Formula; Symmetry; Functional; Result
Sn2BiSb2; R-3m; r2SCAN+rVV10; "field gradient Vzz (Sb) 4.05 ×10²¹ V/m²; field gradient's asymmetry (Sb) 0.00; quadrupole coupling size (Sb) 53.2 MHz; highest NQR line (Sb) 16.0 MHz"
C16H20Cl2NiO10; P-1; r2SCAN+rVV10; "effective density of valence states at 300 K 3.3e+20 per cm³; distance to the next valence band of its spin 0.03 eV; distance to the valence top of the other spin 0.00 eV"
Cs3NdNb2O8; P-3m1; r2SCAN; volume 21 Å³/atom
Ca6IrPt; P-31c; r2SCAN; "mean Bader basin volume (Ca) 22.8 Å³; mean Bader basin volume (Ir) 70.8 Å³; mean Bader basin volume (Pt) 64.9 Å³"